Computed values

## monoclinic HfO$_2$ (No. 14), interstitial F atom neighboring an interstitial H atom
HSE06 results
remark: F_i–H_i can rearrange into a lower defect; the host may rearrange around F_i(0); F_i can rearrange into a lower defect
association energy (energy cost of separating the pair) for ($\mathrm{F_{i}}$–$\mathrm{H_{i}}$)[1+] formed from $\mathrm{F_{i}}$[0] + $\mathrm{H_{i}}$[1+]: 0.37 eV

## monoclinic ZrO2 (P21/c), La on Zr's site next to Nb on Zr's site
HSE06 results
association energy (energy cost of separating the pair) for ($\mathrm{La_{Zr}}$–$\mathrm{Nb_{Zr}}$)[1+] formed from $\mathrm{La_{Zr}}$[0] + $\mathrm{Nb_{Zr}}$[1+]: 0.23 eV
association energy (energy cost of separating the pair) for ($\mathrm{La_{Zr}}$–$\mathrm{Nb_{Zr}}$)[0] formed from $\mathrm{La_{Zr}}$[1-] + $\mathrm{Nb_{Zr}}$[1+]: 0.32 eV
association energy (energy cost of separating the pair) for ($\mathrm{La_{Zr}}$–$\mathrm{Nb_{Zr}}$)[1-] formed from $\mathrm{La_{Zr}}$[1-] + $\mathrm{Nb_{Zr}}$[0]: 0.11 eV
association energy (energy cost of separating the pair) for ($\mathrm{La_{Zr}}$–$\mathrm{Nb_{Zr}}$)[2-] formed from $\mathrm{La_{Zr}}$[1-] + $\mathrm{Nb_{Zr}}$[1-]: -0.07 eV